{"formula": "hydroxylated (101) face of α-cristobalite SiO2 with 4.9 OH nm⁻² present as single silanols", "case": "band of the O-H stretch of hydrogen-bonded OH bonded to Si (the lower in wavenumber of 2 such; one mode per cell) at the reacting site after the step O-H* + SiMe2(NMe2)2 → O-SiMe(NMe2)2* + CH4, 1.6 nm² cell", "xc": "rev-vdW-DF2", "remark": "not checked against measurements; the product may have lower forms", "infrared intensity (per cell, field normal to the surface) [km/mol]": 1100}